Q: What does r²SCAN give for Ta2Bi2BaO9 (space group Cmc2_1)?
A: The energy offset between the first and second valence bands is 0.00 eV.

Q: What does r²SCAN give for ZrSn3F10 (space group Cmcm)?
A: The energy offset between the first and second valence bands is 0.03 eV.